DFT results

- SnC2N2O2 in P-1: LDA hole mass (harmonic mean over directions) 1.149 m_e
- Zn4AlGa3O10 in Fmm2: r²SCAN+rVV10 hole mass (harmonic mean over directions) 2.723 m_e
- KAlSi in P-6m2, no. 187: r²SCAN hole mass (harmonic mean over directions) 0.449 m_e
- CsPdCl3 in C2/m, no. 12: v2-sregTM hole mass (harmonic mean over directions) 3.367 m_e
- RbCsZn2AsP in C2/m: GGA-PBEsol hole mass (harmonic mean over directions) 0.136 m_e, shear modulus (Hill average) 24.73 GPa, Young's modulus (Hill average) 60.43 GPa, highest zone-centre vibration of the computed cell 320.4 cm⁻¹, energy of mixing from RbCsZn2P2 and RbCsZn2As2 in the P-3m1 structure 1.865 meV/atom, Poisson's ratio (Hill average) 0.222
- Sb2OSe2 in C2/m, no. 12: rVV10 (remark: doubtful) hole mass (harmonic mean over directions) 0.618 m_e
- KHfO3 in C2/m, no. 12: r²SCAN-L (remark: doubtful) hole mass (harmonic mean over directions) 4.063 m_e
- Zn2Cd3Te5 in I-4m2, no. 119: r²SCAN+D3(BJ) hole mass (harmonic mean over directions) 0.224 m_e
- Cu2SiO3 in Cmc2_1, no. 36: GGA-PBEsol hole mass (harmonic mean over directions) 1.333 m_e, shear modulus (Hill average) 16.56 GPa, Young's modulus (Hill average) 42.45 GPa, Poisson's ratio (Hill average) 0.282, longitudinal speed of sound in a polycrystal 3.549 km/s
- Ag2SiTeO6 in R3, no. 146: r²SCAN hole mass (harmonic mean over directions) 1.642 m_e
- Tl2NaRhF6 in Fm-3m, no. 225: r²SCAN+rVV10 (remark: doubtful) hole mass (harmonic mean over directions) 6.529 m_e
- Li6H5F in C2/m, no. 12: LDA (remark: doubtful) hole mass (harmonic mean over directions) 0.680 m_e